DFT results

With DFT (r2SCAN), we obtain for a neutral B interstitial in Mo2RhPt in P4/mmm (32-atom cell, from the pure elements) a defect formation energy of 0.70 eV.
Calculations on the point defect Zn_Nb (5-fold site) in tetragonal N3Nb4 (1 in every 20 substituted) with DFT (r2SCAN) yield a substitution energy E_sub of 2.10 eV.